compound  symmetry  functional  remark  maximum zone-center phonon frequency (no LO-TO splitting) [cm⁻¹]
PdMgF6  R-3  DFT (r2SCAN)  without LO-TO splitting  607